We ran PET-OMat-S (machine-learned potential) on orthorhombic Sn$_3$Cu$_2$Ni$_2$ (Amm2) and found that its bulk elastic modulus is 84 GPa.

When tetragonal AlSc$_4$Mg$_3$ (P4/mmm) is calculated with DFT (PBEsol), the D(E) averaged from about 0.2 eV below to about 0.2 eV above E$_F$ is 0.966 states/eV per atom, the shear modulus (VRH average) is 32.15 GPa, the modulus of elasticity (Hill average) is 81.25 GPa, the C11 is 77.57 GPa, the C12 is 44.56 GPa and the C13 is 51.17 GPa.